* potassium lithium tungstate [No. 82]: GGA-PBEsol Voigt–Reuss–Hill shear modulus 12.63 GPa, Hill-averaged Young's modulus 31.27 GPa, C11 51.82 GPa, C12 12.21 GPa, C13 12.79 GPa